DFT results

Ca₂GeS₄ in #70, (001)-oriented surface, 11.3 Å thick film / DFT-HSE06 / CBM depth below vacuum 3.51 eV
Br₄Cl₂RuTl₂ in #12, (110)-oriented surface, 11.3 Å thick film / DFT-HSE06 / CBM depth below vacuum 5.55 eV
lithium thallium selenide LiTlSe₂ in #122, (110)-oriented surface, 4.2 Å thick film / sX-LDA / CBM depth below vacuum 4.36 eV
cesium magnesium bromide CsMgBr₃ in #194, (101̄0)-oriented surface, 19.6 Å thick film / LAK / CBM depth below vacuum 1.12 eV
SbScTe₃ in #62, (010)-oriented surface, 6.3 Å thick film / DFT-r2SCAN / CBM depth below vacuum 4.73 eV
ordered TlBr₀.₈I₀.₂ in #12, (100)-oriented surface, 13.5 Å thick film / DFT-PBEsol / CBM depth below vacuum 3.13 eV
Ga₂NP in #8, (010)-oriented surface, 7.0 Å thick film / DFT-HSE06 / CBM depth below vacuum 3.83 eV
O₆S₂Sr, Cl_S in a sheet, Cl doping level: 7.14% / WC / CBM depth below vacuum 4.77 eV
rutile O₂W, (101)-oriented surface, 4.7 Å thick film / DFT-HSE06 (remark: doubtful) / CBM depth below vacuum 3.58 eV
lutetium zirconium oxide Lu₂ZrO₅, film, in (001) orientation,, ca. 11 Å thick, in the ordered crystal's own setting / DFT-PBEsol / CBM depth below vacuum 1.39 eV
ordered HfPtS₁.₅Se₂.₅, neutral V_Se (site 2 of 3) in a sheet, supercell of 36 atoms / HISS (remark: doubtful) / CBM depth below vacuum 4.68 eV
As₂STe₂ in #2, two-dimensional structure, 1-layer / mBEEF / CBM depth below vacuum 5.00 eV